{"compound": "SrS₃", "space_group": "P4̄2₁m, tetragonal", "method": "DFT (r2SCAN)", "magnetization M [Bohr magnetons per atom]": 0.00}
{"compound": "Ba₅Te₂O₁₁", "space_group": "C2/m, monoclinic", "method": "r2SCAN+rVV10", "magnetization M [Bohr magnetons per atom]": 0.00}
{"compound": "BiCuO₂", "space_group": "C2/c, monoclinic", "method": "r2SCAN+rVV10", "magnetization M [Bohr magnetons per atom]": 0.00}
{"compound": "Cs₂PbB₆O₁₂", "space_group": "R3̄c, rhombohedral", "method": "r2SCAN+rVV10", "magnetization M [Bohr magnetons per atom]": 0.00}
{"compound": "Bi₃O₃SBr", "space_group": "Pmn2₁, orthorhombic", "method": "r2SCAN+D4", "magnetization M [Bohr magnetons per atom]": 0.00}
{"compound": "BiBO₃", "space_group": "R3̄c, rhombohedral", "method": "r2SCAN+rVV10", "magnetization M [Bohr magnetons per atom]": 0.00}
{"compound": "CH₂O₂", "space_group": "Pna2₁, orthorhombic", "method": "DFT (r2SCAN)", "magnetization M [Bohr magnetons per atom]": 0.00}
{"compound": "Rh₃Cd₂Ge", "space_group": "P3̄m1, trigonal", "method": "DFT (r2SCAN)", "magnetization M [Bohr magnetons per atom]": 0.00}
{"compound": "LaSiI", "space_group": "P-3m1", "method": "vdW-DF3-opt2", "magnetization M [Bohr magnetons per atom]": 0.00}
{"compound": "BaGa4", "space_group": "I4/mmm", "method": "DFT-PBE", "magnetization M [Bohr magnetons per atom]": 0.00}
{"compound": "UHfN2", "space_group": "R-3m", "method": "DFT (r2SCAN)", "magnetization M [Bohr magnetons per atom]": 0.53}
{"compound": "LiZnSbS4", "space_group": "I-4", "method": "r2SCAN+rVV10", "magnetization M [Bohr magnetons per atom]": 0.00}
{"compound": "Rh6Ir4Pt", "space_group": "C2/m", "method": "DFT (r2SCAN)", "magnetization M [Bohr magnetons per atom]": 0.00}
{"compound": "NaLi3SiO4", "space_group": "P1", "method": "DFT (r2SCAN)", "magnetization M [Bohr magnetons per atom]": 0.00}
{"compound": "Hf₂VIr₃", "space_group": "R3̄m, rhombohedral", "method": "DFT (r2SCAN)", "magnetization M [Bohr magnetons per atom]": 0.00}
{"compound": "GdPt2B2C", "space_group": "I4/mmm", "method": "DFT (r2SCAN)", "magnetization M [Bohr magnetons per atom]": 0.00}